## barium orthothiosilicate [Ama2]
r²SCAN+rVV10 results
me*[100]: 0.91 m_e
electron m* (∥ b): 0.97 m_e
me*[001]: 1.1 m_e

## NpH3CPO5 [P-1]
r²SCAN+rVV10 results
me*[001]: 5.1 m_e
effective electron mass along a direction 2° from [010]: 7.7 m_e